We ran PBE on a bismuth dopant on a hafnium site (site 2 of 2) in Hf₃ZrN₄ (No. 44) (Bi doping level: 16.7%) and found that its electronic DOS in a window of about ±0.4 eV centered on the Fermi energy is 0.273 states/eV per atom.